[rev-vdW-DF2] CO/Pt(111), clean surface, molecular adsorbate, areal density 0.94 nm⁻²: d_min(C_ads-Pt_surf) = 2.10 Å